DFT results

Within ωB97M-V//ωB97X-D3(BJ), I atom elimination from FeI(CO)4 upon gas-phase electron capture to leave the Fe(CO)4⁻ anion (remark: not checked against measurements) is found to have a thermochemical threshold energy at 0 K of 0.25 eV.
Within ωB97M-V//r2SCAN+rVV10, Br2 adsorbed on the hydroxylated monoclinic ZrO2 (-111) surface (4.5 bridging OH/nm²) (non-dissociative adsorption, θ = 0.75 nm⁻²) (remark: not checked against measurements; a bond of the surface opens) is found to have an adsorption energy (negative if bound) of -0.57 eV.
A Ta atom (in C8H24N4Ta; bonded to 4 N, and to 2 Si of the surface) of reacted Ta(NMe2)5 (split into C8H24N4Ta (on Si and Ti) and C2H6N (on Ti)) on TiSi2(001) (Strukturbericht C54, clean surface) (adsorption density 0.64 nm⁻²) was studied in r2SCAN ΔSCF on r2SCAN+rVV10 geometries (remark: its lab check passed, but had no case like this; the thin slab distorts; the surface is metastable, as it has a lower form; its calibration, in a metal, may not carry over; other products may be lower; less sure for a transition metal in a compound), where its core-level Ta 4f7/2 binding energy (from the Fermi level, calibrated to one measured line) equals 23.66 eV.
Within ωB97M-V//ωB97X-D3(BJ), gaseous Rh(NCMe) (name: (acetonitrile)rhodium) (remark: not checked against measurements) is found to have an adiabatic ionization energy (the cation is rearranged) of 6.05 eV.
Within DFT-PBEsol, Ti-site-substituted SrTiO3 in the perovskite structure (1 Ce per 8 f.u.) (stress-free, space group R3, pseudocubic axes a ≤ b ≤ c, single domain at 0 K and fixed strain) (remark: the same calculation in r2SCAN+rVV10 missed its lab check; the cell is polar, so this may be a frozen ferroelectric's response; omits the quantum motion that keeps real SrTiO3 non-polar) is found to have a mean static permittivity of 49.0, a static permittivity along a of 49.0, a static permittivity along b of 49.0 and a static permittivity along c of 49.0.
The reaction [C2H3O2]* + HfCl4 → Cl* + [C2H3O2]HfCl3* at a full inhibitor layer of acetic acid (bound by AcOH + OH* → C2H3O2* + H2O; 4.1 per nm²), less one molecule per cell, on non-crystalline TiO2 with 4.1 surface OH groups per square nanometer (surface cell area 1.46 nm², p = 10 Pa) was studied in transition-state theory on optB88-vdW//r2SCAN+rVV10 (remark: not checked against measurements; one patch of a glass that a learned potential made; the product can fall back, so it assumes a further step that takes 1 s; with estimated vibrations), where its log10 of the net rate per site in s⁻¹, ignoring competing reactions (150 °C) equals 2.6, its log10 of the net rate per site in s⁻¹, ignoring competing reactions (250 °C) equals 0.8 and its log10 of the net rate per site in s⁻¹, ignoring competing reactions (350 °C) equals -1.4.
Within ωB97M-V/C-PCM//B3LYP-D4, the aqueous oxidation of the Ge-Ge bond of GeH2(GeH3)-GeH3 (a cluster model of germanium) by Cl2 (3 further explicit waters, etchant at 1 mol/L, one-step oxidation) (remark: this method missed its lab check; the change with temperature is unreliable; ωB97M-V's barriers for Ge and SiGe are far above those from measured etch rates) is found to have a log10 of the Eyring rate per bond in s⁻¹ (80 °C, 1 mol/L of etchant) of -8.0.
One NO molecule in methylated silica glass (SiCOH) with three Si atoms for every two methyl groups (simulation cell Si27C18O45H54) (bottleneck of one cell, d(center–nearest atom) = 1.74 Å in the unperturbed host, guest–host d_min = 2.51 Å for O···H) was studied in PBE0-D3(BJ) on r2SCAN+rVV10 geometries (remark: not checked against measurements; the glass is a bond-switching model; the search can miss sites where the gas takes an electron or reacts; what the saddle joins is unconfirmed; the top is approximate, as no saddle converged), where its barrier to permeation (highest point of the easiest path through the glass, relative to the free gas) equals -0.08 eV.
an isolated neutral Y–Sn atom pair (lowest state found, φ defined by V(r) = (Z_1Z_2e²/4πε_0r)φ(r)) was studied in scalar-relativistic r2SCAN (remark: not checked against measurements), where its screening function (2.2 Å apart) equals 2.01e-05, its screening function (2.4 Å apart) equals -9.11e-05 and its screening function (2.6 Å apart) equals -0.000169.
Within r2SCAN ΔSCF on r2SCAN+rVV10 geometries, an N atom (in C8H20MoN3; bonded to 2 H and Mo; accepting an H bond from O) of the adsorbed product of the step O-Mo(NtBu)2(NMe2)* + NH3 → O-Mo(NtBu)2(NH2)* + HNMe2 (earlier: Mo(NtBu)2(NMe2)2 binds at O-H and loses NMe2 as HNMe2) on OH-terminated α-cristobalite SiO2(101) bearing 4.9 single Si–OH groups per square nanometer (adsorption density 0.61 nm⁻²) (remark: not checked against measurements; the product may have lower forms) is found to have a core-level N 1s binding-energy shift (relative to N bonded to 3 H in gaseous NH3) of -1.43 eV, an initial-state part of the N 1s shift (relative to N bonded to 3 H in gaseous NH3) of 1.15 eV and a final-state (screening) part of the N 1s shift (relative to N bonded to 3 H in gaseous NH3) of -2.58 eV.
A Se atom (in HSe; bonded to H, and to Hf of the surface; accepting an H bond from O) of reacted H2Se (split into HSe (on Hf) and H (on O)) on hydroxylated m-HfO2(-111) with terminal and bridging OH coverages of 2.3 and 2.3 nm⁻² (adsorption density 0.76 nm⁻²) was studied in PBEsol ΔSCF on r2SCAN+rVV10 geometries (remark: not checked against measurements; other products may be lower), where its core-level Se 3d5/2 binding-energy shift (relative to Se bonded to 2 H in gaseous H2Se) equals -3.38 eV.
Within r2SCAN+rVV10//rev-vdW-DF2, the reaction SiFCH3* → SiCH3* + F* on Ni/Si-terminated NiSi(111) (remark: not checked against measurements) is found to have a reaction energy (each species adsorbed separately) of -1.06 eV.
Within RPBE on r2SCAN geometries, a Pd substitutional on Sc in Al3Sc (Pm-3m) (remark: not checked against measurements) is found to have a solution energy (against bulk Pd and bulk Sc) of 1.00 eV.
HCl adsorbed on Si-terminated PtSi(011) (axes b < a < c) was studied in rev-vdW-DF2 (remark: this method missed its lab check), where its adsorption energy (negative if bound) equals -0.24 eV.
Within PBEsol ΔSCF on r2SCAN+rVV10 geometries, a surface Co atom (bonded to 9 Co, and to Cl and Mo of the adsorbate; 0.1 Å above the adsorbate-free surface's top heavy atom; one of 4 alike) beside intact adsorbed MoCl5 on bare Co(0001) slab (adsorption density 1.19 nm⁻²) (remark: its lab check passed, but had no case like this; at best metastable, as a reacted form is lower; about the mean of a spin-split line) is found to have a core-level Co 2p3/2 binding-energy shift (relative to the substrate's own line) of -0.17 eV.
Within BEEF-vdW on rev-vdW-DF2 geometries, an ordered monolayer of the sulfonic acid C18H38O3S (R-SO3H → RSO3* + ½ H2, R = octadecyl) on adsorbate-free Cu(111) surface (areal density 4.55 nm⁻², 1-molecule supercell) (remark: this kind of calculation missed its lab check; such changes were mostly too negative) is found to have a change in work function on coating of -1.27 eV.